Computed values

With PBEsol ΔSCF on r2SCAN+rVV10 geometries, we obtain for a C atom (in C3H9Si; bonded to 3 H and Si; one of 3 alike) of the adsorbed product of the step O-H* + SiMe3(NMe2) → O-SiMe3* + HNMe2 on OH–Si(111) with 100% coverage of the atop sites (adsorption density 0.87 nm⁻²) (remark: its lab check passed, but had no case like this; an idealized termination; the product may have lower forms) a C 1s core-level binding energy (CLBE, from the surface's pre-adsorption vacuum level, aligned to one measured peak) of 288.55 eV.
Calculations on L12 LuAl3 ((111) single crystal, in-plane transport perpendicular to [10-1], fully diffuse surface scattering (p = 0)) with r2SCAN + a Boltzmann size-effect model (remark: not checked against measurements; its bulk resistivity comes from a calculation that missed its lab check) yield a film resistivity ρ at t = 5 nm, T = 295 K of 15.4 μΩ-cm, a film resistivity ρ at t = 10 nm, T = 295 K of 11.6 μΩ-cm and a film resistivity ρ at t = 20 nm, T = 295 K of 9.32 μΩ-cm.
Calculations on SiCl2CH3 adsorbed on the (010) surface of ScSi with mixed Sc/Si termination (lattice parameters c < a < b) with rev-vdW-DF2 (remark: the program warned about an electronic state; some starts fell apart, so it may be short-lived) yield a Bader charge on the adsorbate (net) of -0.89 e, an adsorption-induced work function change at a coverage of one adsorbate per 1.16 nm² of 0.41 eV and a highest harmonic wavenumber of the adsorbate of 3026 cm^-1.
Calculations on the reaction Ru(EtCp)2 → C14H17Ru* + H* (by C-H scission; Ru(EtCp)2 = bis(ethylcyclopentadienyl)ruthenium) at a full inhibitor layer of methanesulfonic acid (bound by MeSO3H → CH3SO3* + ½ H2; 5.4 per nm²), less one molecule per cell, on clean Cu(111) (A = 1.48 nm² per cell) with optB88-vdW//r2SCAN+rVV10 (remark: not checked against measurements; the inhibitors move aside, over an unknown barrier; the reference layer relaxed to a lower form) yield a transition-state energy relative to the separated reactants of 0.94 eV, a transition-state energy relative to the adsorbed state of 1.95 eV, a TS energy on the inhibited surface relative to that on the uninhibited surface, each at its best site of 0.76 eV and a ΔE, separated reactants → adsorbed products of 0.43 eV.
With HSE06 on r2SCAN geometries, we obtain for a Zn atom (bonded to 4 O; 3.55 Å from the defect) at interstitial H (charge +1; as a hydroxyl; nearest metals In at 2.6 Å, In at 2.7 Å, In at 2.8 Å, Ga at 2.8 Å and In at 2.9 Å) in amorphous In-Ga-Zn oxide (In:Ga:Zn = 3:1:2) (remark: such values missed their lab check; a learned potential made the glass; the sign means little, as η is near 1) an electric quadrupole interaction constant C_Q(⁶⁷Zn) of 22.9 MHz.
Calculations on a Zn atom (neighbours O at 1.94, 1.96 and 1.98 Å; H at 1.64 Å; nearest metal Zn at 2.85 Å; 1.64 Å from the defect) at interstitial H (charge -1; as H on metal; nearest metals Zn at 1.6 Å, In at 2.1 Å, Zn at 2.1 Å, Ga at 3.0 Å and In at 3.2 Å) in amorphous InGaZnO4 of low density (4.75 g/cm³) with DFT (r2SCAN) (remark: such values missed their lab check; a learned potential made the glass; usually not the lowest form at this charge) yield an electric quadrupole interaction constant C_Q(⁶⁷Zn) of 17.6 MHz and a η (EFG) of 0.85.
With RPBE//rev-vdW-DF2, we obtain for the elementary step C2H5* + O* → CH3CH* + OH* on Ru(10-15) an activation energy relative to the separately adsorbed reactants of 1.81 eV.
With harmonic transition-state theory on r2SCAN+rVV10//rev-vdW-DF2, we obtain for the CHCHCHCCH* → CHCHCHC* + CH* step on the Ni/Si-terminated NiSi(010) slab (bulk axes ordered b < a < c) (remark: the same calculation in rev-vdW-DF2 missed its lab check on barriers; the surface itself rearranges) a log10 of the forward rate constant in s⁻¹ at 200 °C of -2.5, a log10 of the forward rate constant in s⁻¹ at 300 °C of 0.2, a log10 of the forward rate constant in s⁻¹ at 400 °C of 2.0 and a log10 of the reverse reaction rate per site in s⁻¹ at unit coverages and 300 °C of -4.7.
With scalar-relativistic r2SCAN, we obtain for an isolated neutral Mg–Ag atom pair (lowest electronic state found, relative to the separated-atom limit) (remark: not checked against measurements) a pair interaction energy at an interatomic distance of 0.5 Å of 1086.2 eV, a pair interaction energy at an interatomic distance of 0.6 Å of 617.9 eV, a pair interaction energy at an interatomic distance of 0.7 Å of 373.8 eV, a pair interaction energy at an interatomic distance of 0.8 Å of 236.4 eV, a pair interaction energy at an interatomic distance of 0.9 Å of 153.0 eV and a pair interaction energy at an interatomic distance of 1 Å of 98.21 eV.
Calculations on gaseous CH3CH2C(O)CHCHCCH (p = 10 Pa, p(N2) = 100 Pa) with unimolecular rate theory on PBE0-D3(BJ) (remark: the same calculation in ωB97M-V missed its lab check on main-group rates; faster routes may be missing) yield an upper bound on the total one-step unimolecular decomposition rate constant, as log10(k/s⁻¹), at 100 °C of -21.2, an upper bound on the total one-step unimolecular decomposition rate constant, as log10(k/s⁻¹), at 200 °C of -12.3, an upper bound on the total one-step unimolecular decomposition rate constant, as log10(k/s⁻¹), at 300 °C of -6.5, an upper bound on the total one-step unimolecular decomposition rate constant, as log10(k/s⁻¹), at 400 °C of -2.5 and a lower bound on the temperature at which the total one-step unimolecular decomposition rate reaches 0.01 s⁻¹ of 415 °C.
With r2SCAN+rVV10 with HSE06 band edges, we obtain for the H_i defect in cubic indium monophosphide in F-43m a (−/+) transition level above the valence band of 1.22 eV and a (−/+) transition level below the conduction band of 0.20 eV.
Calculations on SiClI* dissociation to SiCl* + I* on Si-terminated IrSi(011) (cell axes ordered b < a < c) with harmonic transition-state theory on RPBE//rev-vdW-DF2 (remark: no saddle, as the path falls straight to the products) yield a log10 of the forward rate constant in s⁻¹ at 200 °C of 9.6, a log10 of the forward rate constant in s⁻¹ at 300 °C of 10.1, a log10 of the forward rate constant in s⁻¹ at 400 °C of 10.5 and a log10 of the reverse reaction rate per site in s⁻¹ at unit coverages and 300 °C of 8.4.
Calculations on C40 vanadium disilicide with r2SCAN + Boltzmann transport (remark: this method missed its lab check) yield a ρ_a(673 K), phonon-limited of 151 μΩ-cm, a ρ_c(673 K), phonon-limited of 72.0 μΩ-cm and a ρ_ph,avg at 673 K (average over directions) of 111 μΩ-cm.
Calculations on the breaking of the Si-N bond of the SiN_x model cluster SiF3-NH2 by the HF/H3O⁺ pair in water (1 M pre-complexed etchant, +3 explicit H2O, associative route) with PBE0-D3(BJ)/SMD//B3LYP-D4 (remark: this method missed its lab check) yield a G_rel of the product complex (25 °C, reference: infinitely separated reactants) of -87.5 kJ/mol.
Calculations on the reaction OH* + ethanedithiol → C2H5S2* + H2O (ethanedithiol = 1,2-ethanedithiol) on amorphous Al2O3 with 7.2 OH per nm² (1.11 nm² cell, gas at 10 Pa) with transition-state theory on rev-vdW-DF2//r2SCAN+rVV10 (remark: this method missed its lab check on sticking probabilities; one patch of a glass that a learned potential made; the slab has a lower form) yield a log10 of net reaction events per site per second at 150 °C, disregarding competing reactions of 1.8, a log10 of net reaction events per site per second at 250 °C, disregarding competing reactions of 1.0, a log10 of net reaction events per site per second at 350 °C, disregarding competing reactions of 0.5 and a log10 of net reaction events per site per second at 450 °C, disregarding competing reactions of 0.1.
Calculations on the elementary step Al(CH2CHCH2)(C2H5)* → Al(C2H5)* + CH2CHCH2* on IrAl(110) with mixed Al/Ir termination with rev-vdW-DF2 (remark: this method missed its lab check) yield an intrinsic activation energy of the surface step, from the adsorbed reactant of 0.27 eV.
Calculations on the gas-phase dissociative electron attachment e⁻ + MoCl3(NCMe) → MoCl3⁻ + MeCN (NCMe: acetonitrile) with r2SCAN-D4//ωB97X-D3(BJ) (remark: not checked against measurements) yield a thermochemical threshold E_th(0 K) of -1.45 eV.
With r2SCAN ΔSCF on r2SCAN+rVV10 geometries, we obtain for a surface O atom (bonded to Ge, and to Si of the adsorbate; level with the adsorbate-free surface's top heavy atom) beside the adsorbed product of the step O-H* + SiMe3(NMe2) → O-SiMe3* + HNMe2 on Ge(100)-(2×1), with one OH and one H on each dimer, and every OH on the same side of the row (coverage 0.78 per nm²) (remark: its lab check passed, but had no case like this; the product may have lower forms) an O 1s core-level binding energy (CLBE, from the surface's pre-adsorption vacuum level, aligned to one measured peak) of 535.29 eV.
With B3LYP-D4/C-PCM, we obtain for the intermediate in the aqueous cleavage of the Zn-O bond of Zn(OH)(H2O)2-OSn(OH)3 (a cluster model of an oxide of In, Ga, Zn or Sn, such as IGZO or ITO) by F⁻ (3 further explicit waters, etchant at 1 mol/L, a path on which the metal first binds the new group; at this point: with the bond whole and a new group other than water on the metal) a Zn–O distance to the leaving group of 2.003 angstrom, a new Zn–F bond length of 1.913 angstrom and a ∠(new bond, bond to LG) of 135 degrees.
With r2SCAN-D4//PBE0-D3(BJ), we obtain for the gas-phase reaction TaF4(SH) → TaF4 + SH (remark: not checked against measurements) a bond-breaking enthalpy at 298 K of 332.8 kJ/mol.
Calculations on the reaction Hf* + 4 F* + HCl(g) → HfF3Cl(g) + HF(g) at the added Hf atom (originally bonded to 6 F) on HfF4(100) with one added HfF4 unit (surface area of 1.52 nm² per cell) with rev-vdW-DF2//r2SCAN+rVV10 (remark: r2SCAN+rVV10 missed its lab check on which materials etch) yield an overall reaction energy per atom removed of 1.59 eV.
Calculations on a suspended (110)-oriented film, 0.42 nm in thickness, of cubic Al (aluminium) in Fm-3m (3-layer slab) with PBEsol on rescaled r2SCAN geometries yield a g(E_F), electronic density of states per atom at the Fermi level of 0.446 states/(eV atom).
Calculations on interstitial H in non-crystalline Ga2O3 (E_F at CBM, ½H2 as reference state, 180-atom structure no. 4) with HISS (remark: a learned potential made the glass; not checked against measurements) yield an E_form (q = +1, most stable site) of 0.12 eV and a defect formation energy at the lowest-energy site (q = -1, only the hydride counted for q = -1) of -0.57 eV.
Calculations on the F⁻ + RuOF⁺ ion-pair channel of gas-phase RuOF2 under electron impact with r2SCAN-D4//ωB97X-D3(BJ) (remark: not checked against measurements) yield a thermochemical threshold E_th(0 K) of 10.47 eV.